Calculated properties

We ran a mean-field microkinetic model on rev-vdW-DF2 (worse than guessing on published processes) on thermal ALD of Mo on Mo(110) from Mo(PhEt)2, then O2, then NH3 (doses: 10 Pa for 2 s then 100 Pa for 10 s then 100 Pa for 10 s, with 5 s purges, PhEt: ethylbenzene) (remark: this model missed its lab check; the model has no sink for the precursor's carbon, so any that stays limits growth; saturation is unsure, as dense layers rebuild the surface; no growth of Mo, with solid MoO2 favoured; that may be false, as this functional puts deposition too far uphill) and found that its net Mo atom uptake per ALD cycle at 100 °C is 0.00 atoms/nm².